Simulation summary

We ran HSE06 hybrid DFT on a neutral Pb monovacancy (VPb) (site 4 of 5) in orthorhombic CdPb₅S₃Se₃ [Pmm2] (24 atoms per supercell) and found that its calculated largest eigenvalue gap in the neighborhood of the Fermi level is 0.889 eV and its calculated energy gap between occupied and unoccupied states is 0.000 eV.
We ran r2SCAN meta-GGA on Cd2ZnS2Te [P3m1] and found that its heat of formation is -0.74 eV/atom.
We ran DFT (PBEsol) on the (10-10) surface of Sc4RhCu2Ga [R-3m] (6.6 Å film) and found that its density of states within about 0.2 eV of the Fermi energy is 0.691 states/eV per atom.
When Pt replacing Ru (PtRu) (site 4 of 4) in trigonal NiCo₇Ru₄ [P3m1] (dopant: Pt, 25%) is calculated with DFT (PBEsol) (remark: doubtful), the highest spin moment of any atom is 1.773 μB.